N_Ge + H near the GeO2/Ge(001) interface, z = 4.0 Å into Ge, with z = 0 at interface 1 by hybrid DFT (HSE06) (remark: one site in one model; this method missed its lab check) → transition level above valence band of Ge (0/-2) 0.56 eV
B_Ge at a Ge dangling-bond site backed by three Ge atoms near the Ge(001)/HfO2 interface, 0.6 Å into the germanium from its lower (001) interface with HfO2 (interface 2) by HISS (remark: one site in one model; the same calculation in HSE06 missed its lab check) → transition level above valence band of Ge (0/-1) 0.78 eV